DFT results

We ran r²SCAN+D3(BJ)-ATM on sodium azide (I4/mcm) and found that its mean electron effective mass is 0.97 electron masses.